Computed values

Compound  Symmetry  Theory  Result  measured
SrMgAlNbO6  F-43m  DFT-HSE06  density 4.844 g/cm3; mean nearest-neighbour (NN) spacing 2.051 Å; unit-cell parameter a 7.660 Å; mean nearest-neighbour (NN) distance of strontium for a coordination number of 12 2.709 Å; mean nearest-neighbour (NN) distance of magnesium for a coordination number of 12 2.709 Å  -
AlPSeS₂  C2/m, monoclinic  r²SCAN+D3(BJ)  density 2.805 g/cm3; mean nearest-neighbour (NN) spacing 2.257 Å; unit-cell parameter a 16.42 Å; b-axis lattice constant 3.317 Å; unit cell dimension c 9.892 Å; β angle of the conventional unit cell 118.0 deg  -
Pb₂BiNbO₆  P4/mmm, tetragonal  DFT-r2SCAN  density 8.878 g/cm3; mean nearest-neighbour (NN) spacing 2.234 Å; unit-cell parameter a 4.239 Å; unit cell dimension c 8.453 Å; ⟨d_NN⟩ (Bi site, 6-fold coordination) 2.183 Å  -
ScSbTi₄O₁₁  Cm, monoclinic  DFT-HSE06  density 4.378 g/cm3; mean nearest-neighbour (NN) spacing 1.877 Å; unit-cell parameter a 14.88 Å; b-axis lattice constant 3.683 Å; unit cell dimension c 9.930 Å; β angle of the conventional unit cell 131.9 deg  -
In₃Au₄Zn  P4/mmm, tetragonal  DFT-r2SCAN  density 12.98 g/cm3; mean nearest-neighbour (NN) spacing 2.894 Å; unit-cell parameter a 3.204 Å; unit cell dimension c 14.93 Å; In-site bond distance averaged over the first neighbor shell 3.134 Å  -
Au₂SbTe  P6̄m2, hexagonal  DFT-r2SCAN  density 10.98 g/cm3; mean nearest-neighbour (NN) spacing 2.861 Å; unit-cell parameter a 4.443 Å; ⟨d_NN⟩ (Au site, 8-fold coordination) 2.912 Å  -
ZrAs₂O₆F₂  P3̄m1, trigonal  r²SCAN+D3(BJ)  density 3.826 g/cm3; mean nearest-neighbour (NN) spacing 1.697 Å; unit-cell parameter a 5.688 Å; unit cell dimension c 5.810 Å; ⟨d_NN⟩ (As site, 4-fold coordination) 1.663 Å  -
B2 LaCd  -  DFT-r2SCAN  density 6.852 g/cm3; mean nearest-neighbour (NN) spacing 3.407 Å; unit-cell parameter a 3.934 Å; ⟨d_NN⟩ (Cd site, 8-fold coordination) 3.407 Å  a = 3.9 Å (B2 (CsCl type))